Computed values

Q: What does optB88-vdW//r2SCAN+rVV10 give for the reaction RuCpEt(CO)2 → Ru(C5H5)(CO)2* + Et* (RuCpEt(CO)2 = dicarbonyl(cyclopentadienyl)(ethyl)ruthenium) at a full inhibitor layer of acetylacetone (enol) (bound by Hacac → C5H7O2* + ½ H2; 3.4 per nm²) on TiN(100) (clean surface) (1.78 nm² cell) (remark: not checked against measurements; from a constrained structure, not a true saddle; its electronic state is in doubt)?
A: The E_TS − E_IS, with the adsorbed state as initial state (IS) is 5.07 eV.

Q: What does transition-state theory on HSE06-D3(BJ)//r2SCAN+rVV10 give for the reaction B2H6 → B2H5* + H* (with further changes of bonds) on Ge(100)-(2×1), with one H on each dimer atom (1.28 nm² cell, gas at 10 Pa) (remark: r2SCAN+rVV10 missed its lab check on sticking probabilities; a lower path may exist; other bonds change too; the product can fall back, so it assumes a further step that takes 1 s; with estimated vibrations)?
A: The log10 of the net rate per site in s⁻¹ at 150 °C, ignoring competing reactions is -32.9, the log10 of the net rate per site in s⁻¹ at 250 °C, ignoring competing reactions is -27.4, the log10 of the net rate per site in s⁻¹ at 350 °C, ignoring competing reactions is -24.9 and the log10 of the net rate per site in s⁻¹ at 450 °C, ignoring competing reactions is -23.0.

Task: estimate the transition-state theory on rev-vdW-DF2//r2SCAN+rVV10 result for the reaction Ru(EtCp)2 → C14H17Ru* + H* (by C-H scission, on the surface's metal atoms; Ru(EtCp)2 = bis(ethylcyclopentadienyl)ruthenium) at a full inhibitor layer of aniline (bound by aniline → C6H6N* + ½ H2; 3.5 per nm²), less one molecule per cell, on W(110) surface covered by half a monolayer of oxygen on triply coordinated sites in a (2×1) pattern (1.70 nm² cell, gas at 10 Pa) (remark: not checked against measurements; assumes that the H is carried off; with estimated vibrations).
Answer: log10 of the net rate per site in s⁻¹ at 150 °C, ignoring competing reactions -4.2, log10 of the net rate per site in s⁻¹ at 250 °C, ignoring competing reactions -3.6 and log10 of the net rate per site in s⁻¹ at 350 °C, ignoring competing reactions -3.2

Task: estimate the transition-state theory on HSE06-D3(BJ)//r2SCAN+rVV10 result for the reaction Mo(CO)6 → Mo(CO)5* + CO on bare amorphous HfO2 (1.19 nm² cell, gas at 10 Pa) (remark: r2SCAN+rVV10 missed its lab check on sticking probabilities; one patch of a glass that a learned potential made).
Answer: log10 of the net rate per site in s⁻¹ at 150 °C, ignoring competing reactions 0.8, log10 of the net rate per site in s⁻¹ at 250 °C, ignoring competing reactions 0.6, log10 of the net rate per site in s⁻¹ at 350 °C, ignoring competing reactions 0.4 and log10 of the net rate per site in s⁻¹ at 450 °C, ignoring competing reactions 0.2

Task: estimate the rev-vdW-DF2//r2SCAN+rVV10 result for the reaction [C6H12BO2]* + Ru(tmm)(CO)3 → [C6H12BO2]Ru(tmm)(CO)2* + CO (Ru(tmm)(CO)3 = tricarbonyl(trimethylenemethane)ruthenium) at a full inhibitor layer of pinacolborane (bound by HBpin → BC6H12O2* + ½ H2; 2.5 per nm²) on clean ruthenium (0001) surface (1.57 nm² cell) (remark: not checked against measurements; a structure isn't fully relaxed; from a constrained structure, not a true saddle).
Answer: ΔE‡ relative to the separated reactants 3.05 eV and E_TS − E_IS, with the adsorbed state as initial state (IS) 3.41 eV

Task: estimate the r2SCAN+rVV10 result for the reaction O-H* + HfCl4 → O-HfCl3* + HCl at a full inhibitor layer of butanethiol (bound by BuSH + OH* → C4H9S* + H2O; 5.8 per nm²) on hydroxylated hexagonal La2O3(0001), with 10.0 OH per nm² (1.20 nm² cell) (remark: not checked against measurements; a higher saddle may lie on the way; from a constrained structure, not a true saddle; other bonds change too; the slab has a lower form; the surface has many forms, and lower ones may exist).
Answer: ΔE‡ relative to the separated reactants 1.65 eV, E_TS − E_IS, with the adsorbed state as initial state (IS) 2.00 eV and shift of the transition-state energy by the inhibitor, inhibited less uninhibited surface, each at its best site 4.13 eV

Q: What does transition-state theory on r2SCAN+rVV10 give for tetrakis(dimethylamido)hafnium adsorbed on a full inhibitor layer of butanethiol (bound by BuSH → C4H9S* + ½ H2; 5.0 per nm²), less one molecule per cell, on Mo(110) surface covered by half a monolayer of oxygen on triply coordinated sites in a (2×1) pattern (1.82 nm² cell) (remark: not checked against measurements; the reference layer relaxed to a lower form; with estimated vibrations)?
A: The lg(k_des/s⁻¹), molecular desorption, T = 150 °C is 11.8.

Task: estimate the transition-state theory on ωB97M-V//r2SCAN+rVV10 result for HfCl4 adsorbed on a full inhibitor layer of octylphosphonic acid (bound by OctPO3H2 + NH2* → PC8H18O3* + NH3; 4.3 per nm²) on a-Si3N4 with 4.3 NH2/nm² and 4.3 NH/nm² (1.16 nm² cell) (remark: not checked against measurements; one patch of a glass that a learned potential made; the slab has a lower form; with estimated vibrations).
Answer: lg(k_des/s⁻¹), molecular desorption, T = 150 °C 11.2, lg(k_des/s⁻¹), molecular desorption, T = 250 °C 12.2 and lg(k_des/s⁻¹), molecular desorption, T = 350 °C 12.9

Task: estimate the transition-state theory on ωB97M-V//r2SCAN+rVV10 result for the reaction O-H* + Mn(iPr-amd)2 → O-Mn(iPr-amd)* + HiPr-amd (Mn(iPr-amd)2 = bis(N,N'-diisopropylacetamidinato)manganese) at a full inhibitor layer of (dimethylamino)trimethylsilane (bound by SiMe3(NMe2) + H* → SiC3H9* + C2H7N; 2.8 per nm²) on a-SiO2 slab with 4.1 surface OH per nm² (1.45 nm² cell, gas at 10 Pa) (remark: not checked against measurements; a higher saddle may lie on the way; one patch of a glass that a learned potential made; the slab has a lower form; with estimated vibrations).
Answer: log10 of the net rate per site in s⁻¹ at 150 °C, ignoring competing reactions -28.2, log10 of the net rate per site in s⁻¹ at 250 °C, ignoring competing reactions -24.1 and log10 of the net rate per site in s⁻¹ at 350 °C, ignoring competing reactions -21.3

Task: estimate the r2SCAN+rVV10 result for the reaction [C9H16N2]* + Ru(tmm)(CO)3 → [C9H16N2]Ru(tmm)(CO)2* + CO (Ru(tmm)(CO)3 = tricarbonyl(trimethylenemethane)ruthenium) at a full inhibitor layer of 1,3-diisopropylimidazol-2-ylidene (bound by IiPr → IiPr*; 1.3 per nm²) on bare Cu(111) (1.48 nm² cell) (remark: not checked against measurements; from a constrained structure, not a true saddle).
Answer: ΔE‡ relative to the separated reactants 3.48 eV and E_TS − E_IS, with the adsorbed state as initial state (IS) 3.96 eV

Q: What does transition-state theory on optB88-vdW//r2SCAN+rVV10 give for the reaction MoF5* + H2 → MoHF4* + HF on Cu2O(100) with 5.6 bridging OH per nm² (a model of copper's native oxide), carrying the product of O-H* + MoF6 → O-MoF5* + HF (1.43 nm² cell, gas at 10 Pa) (remark: not checked against measurements; a lower path may exist; a spin crossing wasn't calculated; the precursor's own reaction is doubtful; the saddle covers only part of the step)?
A: The Arrhenius activation energy referenced to the adsorbed state at 250 °C is 1.28 eV, the log10 of the forward rate constant from the adsorbed state (s⁻¹) at 250 °C is -1.6, the log10 k_r (reverse reaction, k_r in s⁻¹) at 250 °C is 11.6 and the log10 of the reactive uptake coefficient at 250 °C is -17.3.

Q: What does transition-state theory on optB88-vdW//r2SCAN+rVV10 give for bis(ethylcyclopentadienyl)ruthenium adsorbed on a full inhibitor layer of (dimethylamino)trimethylsilane (bound by SiMe3(NMe2) → SiC5H14N* + ½ H2; 2.0 per nm²) on β-Mo2N-type W2N(001), tetragonal, bare (1.46 nm² cell, gas at 10 Pa) (remark: not checked against measurements; its electronic state is in doubt; the slab has a lower form; with estimated vibrations)?
A: The lg θ_eq for molecular adsorption at 250 °C, with no reactions considered is -3.1.

Task: estimate the transition-state theory on r2SCAN+rVV10 result for the reaction Si-H* + Si3H8 → Si-SiH3* + SiH3(SiH3) on Si(110):H with one Si–H bond per top-layer atom (1.25 nm² cell, gas at 10 Pa) (remark: this method missed its lab check on sticking probabilities).
Answer: log10 of the net rate per site in s⁻¹ at 150 °C, ignoring competing reactions -24.9, log10 of the net rate per site in s⁻¹ at 250 °C, ignoring competing reactions -20.2, log10 of the net rate per site in s⁻¹ at 350 °C, ignoring competing reactions -17.0 and log10 of the net rate per site in s⁻¹ at 450 °C, ignoring competing reactions -14.7

Task: estimate the transition-state theory on optB88-vdW//r2SCAN+rVV10 result for H2 adsorbed on disordered RuO2 layer on Ru(0001), with 3.8 OH per nm² (a model of ruthenium's native oxide), carrying the product of O-H* + Ru(tmm)(CO)3 → O-Ru(CO)3(tmm·H)* (1.57 nm² cell, gas at 10 Pa) (remark: not checked against measurements; its electronic state is in doubt; one patch of a glass that a learned potential made; the reference surface relaxed to a lower form).
Answer: lg θ_eq for molecular adsorption at 250 °C, with no reactions considered -8.0

Task: estimate the HSE06-D3(BJ)//r2SCAN+rVV10 result for tricarbonyl(trimethylenemethane)ruthenium adsorbed on a full inhibitor layer of 3-hexyne (bound by hexyne + H* → C6H11*; 2.8 per nm²), less one molecule per cell, on OH-terminated wz-CoO(0001), 5.7 bridge-bonded OH per nm², a model for cobalt's native oxide (1.40 nm² cell) (remark: not checked against measurements).
Answer: E_ads of the molecule (negative = bound) -0.68 eV

Task: estimate the rev-vdW-DF2//r2SCAN+rVV10 result for the reaction O-H* + MoO2Cl2 → O-MoO2Cl* + HCl on GaN(0001) with 3/4 ML OH and 1/4 ML H2O on the top-layer Ga atoms (1.05 nm² cell) (remark: r2SCAN+rVV10 missed its lab check on barriers; a lower path may exist; includes a rearrangement of the surface; other bonds change too; the polar slab has an unscreened field; the slab has a lower form).
Answer: E_TS − E_IS, with the adsorbed state as initial state (IS) 1.03 eV

Q: What does rev-vdW-DF2//r2SCAN+rVV10 give for the reaction [C2H3O2]* + Ru(tmm)(CO)3 → [C2H3O2]Ru(tmm)(CO)2* + CO (Ru(tmm)(CO)3 = tricarbonyl(trimethylenemethane)ruthenium) at a full inhibitor layer of acetic acid (bound by AcOH → C2H3O2* + ½ H2; 7.2 per nm²) on clean platinum (111) surface (1.67 nm² cell) (remark: not checked against measurements)?
A: The reaction energy from the separated reactants to the adsorbed products is 1.19 eV and the reaction energy to the fully separated products, referenced to the separated reactants is 1.19 eV.

Q: What does r2SCAN+rVV10 give for bis(tert-butylimido)bis(dimethylamido)molybdenum adsorbed on a full inhibitor layer of acetic acid (bound by AcOH + OH* → C2H3O2* + H2O; 5.4 per nm²) on a-Al2O3 slab with 7.2 surface OH per nm² (1.11 nm² cell) (remark: crowded by its periodic images; one patch of a glass that a learned potential made; the reference layer relaxed to a lower form; the slab has a lower form)?
A: The minimum interatomic distance between Mo of the adsorbed molecule and H of the inhibitor layer is 3.03 Å, the height of the precursor's Mo relative to the undisturbed layer's topmost non-H atom is 3.5 Å and the net Bader charge of the adsorbed molecule is 0.02 e.

Q: What does optB88-vdW//r2SCAN+rVV10 give for the reaction O-H* + RuCp2 → O-Ru(C5H5)* + CpH (RuCp2 = bis(cyclopentadienyl)ruthenium) on hydroxylated rutile SnO2(110) carrying 4.7 terminal OH per nm² and 4.7 bridging OH per nm² (1.29 nm² cell) (remark: r2SCAN+rVV10 missed its lab check on barriers; an electron probably moves on adsorption; other bonds change too; sensitive to the slab's thickness)?
A: The E_TS − E_IS, with the adsorbed state as initial state (IS) is 1.64 eV.

Task: estimate the r2SCAN+rVV10 result for the reaction C5H13O2Si* + H2 → C5H14O2Si + H* at a full inhibitor layer of trimethoxy(propyl)silane (bound by Si(nPr)(OMe)3 + H* → SiC5H13O2* + CH4O; 2.0 per nm²) on amorphous WO3 surface bearing 4.1 OH groups per square nanometer, a model of the native oxide on W metal (1.46 nm² cell) (remark: one patch of a glass that a learned potential made; the saddle covers only part of the step).
Answer: d_TS(Si–H) of the bond formed in the reaction 1.68 Å, d_TS(H–O) of the bond formed in the reaction 1.09 Å, transition-state distance of the cleaved H-H bond 1.21 Å, Si–O separation at the saddle point for the bond that breaks 1.78 Å and lower bound on the imaginary frequency of the transition state 917 cm^-1

Q: What does transition-state theory on r2SCAN+rVV10 give for the reaction MoOCl3* + H2 → MoHOCl2* + HCl on hydroxylated m-ZrO2(-111) surface (bridging OH density 4.5 nm⁻²) with the adsorbed O-MoOCl3* formed by O-H* + MoOCl4 → O-MoOCl3* + HCl (1.33 nm² cell, gas at 10 Pa) (remark: not checked against measurements)?
A: The log10 of the net rate per site in s⁻¹ at 150 °C, ignoring competing reactions is -11.3, the log10 of the net rate per site in s⁻¹ at 250 °C, ignoring competing reactions is -8.6, the log10 of the net rate per site in s⁻¹ at 350 °C, ignoring competing reactions is -6.8 and the log10 of the net rate per site in s⁻¹ at 450 °C, ignoring competing reactions is -5.5.